Simulation summary

PBEsol on HSE06 geometries predicts that a Zn substitutional adjacent to F at an interstitial site in Si (charge +1, spin 1, about Cs symmetry, nucleus: Si with 4 Si at 2.34 to 2.36 Å, 6.81 Å from the atom with the most spin, mean of 2 alike) (remark: the ground state is unsure; not fully relaxed; sensitive to the k-mesh; the isotropic part lacks core polarization) has an isotropic ²⁹Si hyperfine coupling a of -4.89 MHz and an axial ²⁹Si hyperfine coupling b (A∥ = a + 2b) of -2.08 MHz.